DFT results

- free-standing brookite TiO2(010) slab with 6 cation layers, indices for (a, b, c) = (9.2, 5.4, 5.1) Å, 2 HF(ads) per 47 Å² on each side: r2SCAN+rVV10 (remark: not checked against measurements; sensitive to the arrangement of H) average cation–OH bond length for OH coordinated to 2 cations on the higher-vacuum-level face 1.99 Å, average Bader charge of OH bonded to 2 cations on the surface with the higher vacuum level -0.59 e